DFT results

CF (P-3m1)
functional: HSE06+D3
bulk modulus in HSE06: 70 GPa
shear modulus in HSE06: 52 GPa
Young's modulus in HSE06: 125 GPa

Ac2ThO4Br2 (I4/mmm)
functional: HSE
remark: relaxed again to a c axis 9% longer than its try's
bulk modulus in HSE06: 29 GPa
shear modulus in HSE06: 23 GPa
Young's modulus in HSE06: 54 GPa

otavite (CdCO3)
functional: HSE
bulk modulus in HSE06: 100 GPa
shear modulus in HSE06: 36 GPa
Young's modulus in HSE06: 96 GPa
measured: bulk modulus 97 GPa

RbBeAs (C2/m)
functional: HSE
bulk modulus in HSE06: 25 GPa
shear modulus in HSE06: 13 GPa
Young's modulus in HSE06: 33 GPa

MgPdF6 (R-3)
functional: HSE
bulk modulus in HSE06: 30 GPa
shear modulus in HSE06: 31 GPa
Young's modulus in HSE06: 69 GPa

ordered Hg0.5Cd0.5Te (R3m)
functional: HSE
bulk modulus in HSE06: 40 GPa
shear modulus in HSE06: 16 GPa
Young's modulus in HSE06: 43 GPa

CuScS2 (P3m1)
functional: HSE
bulk modulus in HSE06: 83 GPa
shear modulus in HSE06: 38 GPa
Young's modulus in HSE06: 98 GPa

RbCd4As3 (P4/mmm)
functional: HSE
bulk modulus in HSE06: 28 GPa
shear modulus in HSE06: 11 GPa
Young's modulus in HSE06: 30 GPa